Calculated properties

Within DFT (r2SCAN), Co₂HoGe₂ in I4/mmm, No. 139 is found to have a main component Vzz of the EFG tensor at Co of 2.13 ×10²¹ V/m², a (Vxx − Vyy)/Vzz at the Co site of 0.92, a magnitude of the Co quadrupole coupling constant of 21.7 MHz, a highest-frequency Co NQR line of 4.22 MHz, a main component Vzz of the EFG tensor at Ge of 7.66 ×10²¹ V/m² and a (Vxx − Vyy)/Vzz at the Ge site of 0.07.

PtCoLa₃ in P2₁/c, No. 14 was studied in DFT (r2SCAN), where its main component Vzz of the EFG tensor at Co equals 7.43 ×10²¹ V/m², its (Vxx − Vyy)/Vzz at the Co site equals 0.81, its magnitude of the Co quadrupole coupling constant equals 75.5 MHz and its highest-frequency Co NQR line equals 15.0 MHz.

PbAgNa₂F₈ in Cmmm, No. 65 was studied in DFT (r2SCAN), where its main component Vzz of the EFG tensor at Pb equals 12.4 ×10²¹ V/m² and its (Vxx − Vyy)/Vzz at the Pb site equals 0.16.

NiScSb in P6₃/mmc, No. 194 was studied in DFT (r2SCAN), where its main component Vzz of the EFG tensor at Ni equals 0.88 ×10²¹ V/m², its (Vxx − Vyy)/Vzz at the Ni site equals 0.00, its magnitude of the Ni quadrupole coupling constant equals 3.46 MHz, its highest-frequency Ni NQR line equals 1.73 MHz, its main component Vzz of the EFG tensor at Sb equals 5.04 ×10²¹ V/m² and its (Vxx − Vyy)/Vzz at the Sb site equals 0.00.

ScAs in P6₃/mmc, No. 194 was studied in DFT (r2SCAN), where its main component Vzz of the EFG tensor at Sc equals -2.24 ×10²¹ V/m², its (Vxx − Vyy)/Vzz at the Sc site equals 0.00, its magnitude of the Sc quadrupole coupling constant equals 11.9 MHz, its highest-frequency Sc NQR line equals 2.55 MHz, its main component Vzz of the EFG tensor at As equals 0.51 ×10²¹ V/m² and its (Vxx − Vyy)/Vzz at the As site equals 0.00.

Within r2SCAN+rVV10, PbInS2Cl in P21/m is found to have a main component Vzz of the EFG tensor at Cl of 13.0 ×10²¹ V/m², a (Vxx − Vyy)/Vzz at the Cl site of 0.15, a magnitude of the Cl quadrupole coupling constant of 25.7 MHz and a highest-frequency Cl NQR line of 12.9 MHz.

Within r2SCAN+rVV10, C14H16F3NO2 in P-1 is found to have a main component Vzz of the EFG tensor at N of -2.87 ×10²¹ V/m², a (Vxx − Vyy)/Vzz at the N site of 0.90, a magnitude of the N quadrupole coupling constant of 1.42 MHz and a highest-frequency N NQR line of 1.38 MHz.

Within DFT (r2SCAN), Pt₆PdCaSr₂B₂ in R3̄m, No. 166 is found to have a main component Vzz of the EFG tensor at Sr of -1.43 ×10²¹ V/m², a (Vxx − Vyy)/Vzz at the Sr site of 0.00, a magnitude of the Sr quadrupole coupling constant of 10.6 MHz, a highest-frequency Sr NQR line of 1.76 MHz, a main component Vzz of the EFG tensor at Ca of 3.61 ×10²¹ V/m² and a (Vxx − Vyy)/Vzz at the Ca site of 0.00.

Al₈LaCa₃ in R3m, No. 160 was studied in DFT (r2SCAN), where its main component Vzz of the EFG tensor at La equals -0.94 ×10²¹ V/m², its (Vxx − Vyy)/Vzz at the La site equals 0.00, its magnitude of the La quadrupole coupling constant equals 4.70 MHz and its highest-frequency La NQR line equals 1.01 MHz.

Within r2SCAN+U, Ra2MnNpO6 in Fm-3m is found to have a main component Vzz of the EFG tensor at Ra of 0.00 ×10²¹ V/m², a main component Vzz of the EFG tensor at Mn of 0.00 ×10²¹ V/m², a main component Vzz of the EFG tensor at Np of 0.00 ×10²¹ V/m², a main component Vzz of the EFG tensor at O of 3.74 ×10²¹ V/m², a (Vxx − Vyy)/Vzz at the O site of 0.00 and a magnitude of the O quadrupole coupling constant of 2.32 MHz.

Within DFT (r2SCAN), KMo2SbO8 in P-1 is found to have a main component Vzz of the EFG tensor at K of -1.57 ×10²¹ V/m², a (Vxx − Vyy)/Vzz at the K site of 0.41, a magnitude of the K quadrupole coupling constant of 2.29 MHz, a highest-frequency K NQR line of 1.18 MHz, a main component Vzz of the EFG tensor at Sb of -31.6 ×10²¹ V/m² and a (Vxx − Vyy)/Vzz at the Sb site of 0.19.

TiPaRbO₅ in C2/c, No. 15 was studied in DFT (r2SCAN), where its main component Vzz of the EFG tensor at Rb equals 6.21 ×10²¹ V/m², its (Vxx − Vyy)/Vzz at the Rb site equals 0.69, its magnitude of the Rb quadrupole coupling constant equals 20.0 MHz, its highest-frequency Rb NQR line equals 10.8 MHz, its main component Vzz of the EFG tensor at Pa equals 34.6 ×10²¹ V/m² and its (Vxx − Vyy)/Vzz at the Pa site equals 0.31.

Sc₃Y₂S₄ in P3̄m1, No. 164 was studied in DFT (r2SCAN), where its main component Vzz of the EFG tensor at Y equals -0.85 ×10²¹ V/m² and its (Vxx − Vyy)/Vzz at the Y site equals 0.00.

Within r2SCAN+rVV10, Rb2MoSe3 in C2/m is found to have a main component Vzz of the EFG tensor at Mo of -5.57 ×10²¹ V/m², a (Vxx − Vyy)/Vzz at the Mo site of 0.37, a magnitude of the Mo quadrupole coupling constant of 2.97 MHz and a highest-frequency Mo NQR line of 0.867 MHz.

NbHfB₂ in Amm2, No. 38 was studied in DFT (r2SCAN), where its main component Vzz of the EFG tensor at Hf equals -6.17 ×10²¹ V/m², its (Vxx − Vyy)/Vzz at the Hf site equals 0.64, its magnitude of the Hf quadrupole coupling constant equals 503 MHz, its highest-frequency Hf NQR line equals 103 MHz, its main component Vzz of the EFG tensor at Nb equals -5.10 ×10²¹ V/m² and its (Vxx − Vyy)/Vzz at the Nb site equals 0.18.

AuCuS in Cmcm, No. 63 was studied in DFT (r2SCAN), where its main component Vzz of the EFG tensor at Cu equals -7.54 ×10²¹ V/m², its (Vxx − Vyy)/Vzz at the Cu site equals 0.45, its magnitude of the Cu quadrupole coupling constant equals 40.1 MHz, its highest-frequency Cu NQR line equals 20.7 MHz, its main component Vzz of the EFG tensor at S equals -4.86 ×10²¹ V/m² and its (Vxx − Vyy)/Vzz at the S site equals 0.56.